First-principles data

[harmonic transition-state theory on optB88-vdW//rev-vdW-DF2] the reaction NH* → H* + N* on Ru(10-15) (remark: the same calculation in rev-vdW-DF2 missed its lab check on barriers): log10 k_f(200 °C) in s⁻¹ = 3.2, log10 k_f(300 °C) in s⁻¹ = 4.9, log10 k_f(400 °C) in s⁻¹ = 6.2, log10 of the reverse rate coefficient in s⁻¹ per surface site at 300 °C, for unit coverages of the reacting species = 1.6
[harmonic transition-state theory on RPBE//rev-vdW-DF2] elementary step NH3* + * → NH2* + H* on Mo(110): log10 k_f(200 °C) in s⁻¹ = 4.1, log10 k_f(300 °C) in s⁻¹ = 5.5, log10 k_f(400 °C) in s⁻¹ = 6.5, log10 of the reverse rate coefficient in s⁻¹ per surface site at 300 °C, for unit coverages of the reacting species = -0.4, log10 of the probability of reaction per surface impingement from the gas at 300 °C = -4.7